{"compound": "Ti5VGa3", "space_group": "P63/mcm", "method": "DFT (r2SCAN)", "mean sphere-integrated spin moment per V atom [Bohr magnetons]": 1.84}
{"compound": "Ca2Au15In2", "space_group": "R-3m", "method": "DFT (r2SCAN)", "Im ε_inter at ħω = 0.5 eV": 123, "Im ε_inter at ħω = 0.75 eV": 57, "Im ε_inter at ħω = 1 eV": 36, "Im ε_inter at ħω = 1.25 eV": 23, "Im ε_inter at ħω = 1.5 eV": 18, "Im ε_inter at ħω = 2 eV": 11}